DFT results

Al,Si-codoped polar orthorhombic (Pca2_1) HfO2 with Al on 6.25% and Si on 3.12% of the cation sites and compensating vacancies on 1.56% of the O sites, σ = 0, one Hf29Al2SiO63 SQS supercell, coherent polarization reversal with polar/spacer layer exchange | r2SCAN (remark: not checked against measurements) | energy of the reversed state relative to the start, with the dopants left in place: 18.1 meV per formula unit | spontaneous polarization (half the charge switched along c): 34.1 μC/cm²
polar Pca2₁ phase of HfO2 with 6.25 cat.% Ce, (111) thin film, in-plane biaxial strain +2%, one Hf30Ce2O64 quasirandom supercell, homogeneous ferroelectric switching along the polar/spacer layer-exchange path | r2SCAN+rVV10 (remark: not checked against measurements) | energy of the reversed state relative to the start, with the dopants left in place: 0.0 meV per formula unit | spontaneous polarization (half the charge switched along c): 46.7 μC/cm² | spontaneous polarization (normal to the film): 26.6 μC/cm²
polar orthorhombic (Pca21) HfO2 with Mg on 3.12% of the cation sites and compensating vacancies on 1.56% of the O sites, (111) thin film, in-plane biaxial strain 0%, one Hf31MgO63 quasirandom supercell, homogeneous ferroelectric switching along the polar/spacer layer-exchange path | r2SCAN+rVV10 (remark: not checked against measurements) | energy of the reversed state relative to the start, with the dopants left in place: 17.8 meV per formula unit | spontaneous polarization (half the charge switched along c): 50.9 μC/cm² | spontaneous polarization (normal to the film): 29.7 μC/cm²
polar orthorhombic (Pca21) ZrO2 with Ge on 6.25% of the cation sites, (001) film at +2% biaxial strain, one quasi-random Zr30Ge2O64 cell, uniform polarization reversal with the polar and spacer layers swapping roles | r2SCAN+rVV10 (remark: not checked against measurements) | energy of the reversed state relative to the start, with the dopants left in place: 0.0 meV per formula unit | spontaneous polarization (half the charge switched along c): 34.4 μC/cm²
La/W co-substituted Pca2₁ HfO2 (La on 6.25% of cation sites, W on 3.12% of cation sites), σ = 0, one Hf29La2WO64 SQS supercell, coherent polarization reversal with polar/spacer layer exchange | r2SCAN+rVV10 (remark: not checked against measurements) | energy of the reversed state relative to the start, with the dopants left in place: 2.8 meV per formula unit | spontaneous polarization (half the charge switched along c): 52.2 μC/cm²
Lu/Ta co-substituted Pca2₁ ZrO2 (Lu on 6.25% of cation sites, Ta on 6.25% of cation sites), zero stress, one Zr28Lu2Ta2O64 SQS supercell, coherent switching path through the t-phase | r2SCAN+rVV10 (remark: not checked against measurements) | energy of the reversed state relative to the start, with the dopants left in place: -2.6 meV per formula unit | spontaneous polarization (half the charge switched along c): 53.5 μC/cm²
polar orthorhombic (Pca21) HfO2 with Ce on 12.5% of the cation sites, with the dopants clustered on neighbouring sites, stress-free, Hf28Ce4O64 cell, uniform polarization reversal with the polar and spacer layers swapping roles | r2SCAN+rVV10 (remark: not checked against measurements) | energy of the reversed state relative to the start, with the dopants left in place: 10.6 meV per formula unit | spontaneous polarization (half the charge switched along c): 48.1 μC/cm²
Hf0.5Zr0.5O2:(Nb,N) in the polar Pca2₁ phase, 6.25% cation-site Nb and 3.12% anion-site N, σ = 0, one Hf15Zr15Nb2O62N2 SQS supercell, coherent polarization reversal with polar/spacer layer exchange | PBEsol (remark: not checked against measurements) | energy of the reversed state relative to the start, with the dopants left in place: 4.4 meV per formula unit | spontaneous polarization (half the charge switched along c): 55.3 μC/cm²
polar orthorhombic (Pca21) HfO2 with Sm on 6.25% of the cation sites and compensating vacancies on 1.56% of the O sites, σ = 0, one Hf30Sm2O63 SQS supercell, coherent polarization reversal with polar/spacer layer exchange | PBEsol (remark: not checked against measurements) | energy of the reversed state relative to the start, with the dopants left in place: 20.2 meV per formula unit | spontaneous polarization (half the charge switched along c): 48.5 μC/cm²
polar orthorhombic (Pca21) ZrO2 with B on 6.25% of the cation sites and compensating vacancies on 1.56% of the O sites, zero stress, one Zr30B2O63 SQS supercell, coherent switching path through the t-phase | LDA (remark: not checked against measurements; the tetragonal structure is distorted) | energy of the reversed state relative to the start, with the dopants left in place: 5.7 meV per formula unit | spontaneous polarization (half the charge switched along c): 47.4 μC/cm²
Ga/Ta co-substituted Pca2₁ ZrO2 (Ga on 3.12% of cation sites, Ta on 3.12% of cation sites), σ = 0, one Zr30GaTaO64 SQS supercell, coherent polarization reversal with polar/spacer layer exchange | r2SCAN+rVV10 (remark: not checked against measurements) | energy of the reversed state relative to the start, with the dopants left in place: -1.3 meV per formula unit | spontaneous polarization (half the charge switched along c): 51.1 μC/cm²
Lu/Ta co-substituted Pca2₁ Hf0.5Zr0.5O2 (Lu on 12.5% of cation sites, Ta on 12.5% of cation sites), σ = 0, one Hf12Zr12Lu4Ta4O64 SQS supercell, coherent polarization reversal with polar/spacer layer exchange | PBEsol (remark: not checked against measurements) | energy of the reversed state relative to the start, with the dopants left in place: -5.5 meV per formula unit | spontaneous polarization (half the charge switched along c): 54.1 μC/cm²